Q: What does r2SCAN+rVV10 give for rhombohedral Tl3TaSeS3 in R3m?
A: The shear modulus of elasticity is 8.8 GPa, the elastic modulus is 23.8 GPa, the Poisson's coefficient ν is 0.35, the calculated density is 7.02 g/cc, the bulk modulus is 27.0 GPa and the AU is 2.9.

Q: What does r2SCAN + SOC give for rhombohedral K4La3ScS8 in R-3m?
A: The valence-band spin splitting Δv is 0.00 meV, the VB spin-splitting coefficient α is 0.00 eV Å, the energy separation of the spin-split conduction bands is 0.00 meV and the conduction-band spin-splitting coefficient α is 0.00 eV Å.

Task: estimate the r2SCAN result for cubic Sr2MgWO6 in Fm-3m.
Answer: Pugh ratio (K/G) 1.56, longitudinal acoustic velocity 6.48 km s⁻¹, shear wave velocity 3.81 km s⁻¹, average sound velocity 4.23 km s⁻¹, θ_Debye 544 K and glass limit of κ_lat 1.5 W/(m·K)

Q: What does r2SCAN give for ScNi2B2 in I4/mmm?
A: The volume scaling exponent of the magnetic moment is 7.50 and the bulk modulus is 214 GPa.